Within r2SCAN+D3(BJ), V substituting for Mo in 2H-MoSe2 (space group P63/mmc) (25% V) is found to have a total spin moment per cell of 0.992 μ_B and a maximum local spin moment of 1.090 μ_B.
The (110) surface plane of Mn2Ta2O7 (space group #12) (10.5 Å film) was studied in HSE06 (remark: not the ground state), where its CBM depth below vacuum equals 2.89 eV.
Within mBEEF, Al3PAs2 (space group #186) is found to have an orientationally averaged effective hole mass (harmonic average) of 0.366 m₀.
The (11-20) surface of MoAs (space group P-6m2) (8.3 Å film) was studied in rMS-RPBEl (remark: doubtful: it includes the strain energy of another functional's geometry), where its surface energy σ equals 1.89 J m-2.
The (100) surface plane of B3N2P (space group #119) (8.3 Å film) was studied in PBEsol, where its surface energy σ equals 1.30 J m-2.
Within rVV10, a P-for-Te substitution (P_Te) in V3Te2 (space group #139) (1 in 10) is found to have a density of states within about 0.4 eV of the Fermi energy of 0.794 states/eV per atom.
A La-for-Ba substitution (La_Ba) in Ba2SrHf2O7 (space group #139) (1 in 4) was studied in r2SCAN (remark: doubtful), where its total spin moment per cell equals 0.250 μ_B and its maximum local spin moment equals 0.074 μ_B.
Within PBEsol+DMFT, Sr2MoAlO6 (space group Fm-3m) is found to have a highest long-lived on-site d-electron moment in the paramagnetic (PM) phase of 0.641 μ_B and an instantaneous d-shell moment (maximum over sites) of 1.664 μ_B.
A Ca-for-La substitution (Ca_La) in La2ZrO5 (space group #63) (1 in 8) was studied in PET-OMat-S+D3(BJ) (machine-learned potential), where its energy of substitution equals 2.90 eV.
Zr5TaRu8Ga2 (space group #10) was studied in r2SCAN, where its volume per atom equals 16.1 Å³ per atom.
Within SOGGA11, a neutral missing Ge atom (V_Ge) (site 13 of 15) in Ge15Si (space group #8) (64-atom cell, Ge-rich) (remark: doubtful: it includes the strain energy of another functional's geometry) is found to have an E_f of 1.68 eV.
The (100) surface plane of BaPt4Si4 (space group #87) (4.2 Å film) was studied in r2SCAN+SOC, where its vacuum work function equals 4.54 eV.
The (100) surface plane of TaRh2Al (space group #139) (10.1 Å film) was studied in PBEsol, where its density of states within about 0.2 eV of the Fermi energy equals 0.647 states/eV per atom.
The (0001) surface of MgNi2Cu3 (space group R-3m) (12.5 Å film) was studied in LDA, where its vacuum work function equals 4.12 eV.
Within GAM, RhAu2Zn3 (space group #123) is found to have a density of states within about 0.2 eV of the Fermi energy of 0.257 states/eV per atom.
The (100) surface plane of LaPt3Sb (space group #107) (10.4 Å film) was studied in PBEsol, where its vacuum work function equals 3.78 eV.
Pd2CuAl (space group Pmmm) was studied in PET-OMAD-S (machine-learned potential) (remark: doubtful: it relaxed to a cell whose proportions differ from the given one's by over 8%), where its compression modulus equals 167 GPa.
Within vdW-DF2, the (001) surface plane of LaIrGe (space group #198) (6.5 Å film) is found to have a density of states within about 0.2 eV of the Fermi energy of 0.722 states/eV per atom.
A Sb-for-Se substitution (Sb_Se) in NaAlSe2 (space group #15) (1 in 16) was studied in r2SCAN, where its unit cell dimension a equals 8.772 Å, its b-axis lattice constant equals 9.312 Å, its c-axis length equals 6.269 Å, its average distance from the dopant site to its 2 nearest neighbors equals 2.644 Å and its atomic volume change ΔΩ/Ω_0 equals 2.604 %.
Within PBEsol, a Si-for-C substitution (Si_C) (next to 3 Ta and 3 V) in HfTaVC2 (space group #160) (1 in 14) is found to have a density of states within about 0.4 eV of the Fermi energy of 0.494 states/eV per atom.
A neutral missing Co atom (V_Co) in Ca2CoCuN2 (space group #47) (24-atom cell) was studied in HSE06 (remark: doubtful), where its computed largest spacing between adjacent energy levels near the Fermi level equals 1.377 eV.
Within r2SCAN, the (110) surface plane of VRhNiZn (space group #99) (5.7 Å film) is found to have a mean nearest-neighbour distance of 2.451 Å, a separation of the film's two opposite outermost atomic planes of 4.145 Å and a shortest interatomic distance of 2.388 Å.
A neutral Ga vacancy (site 3 of 4) in Ga3AsSb2 (space group Pmm2) (24-atom cell, from the pure elements) was studied in PET-OMat-S (machine-learned potential), where its E_f equals 2.34 eV.
Within r2SCAN, the (110) surface of Hf2TaMoSi2 (space group Pmc21) (9.7 Å film) is found to have a vacuum work function of 3.18 eV.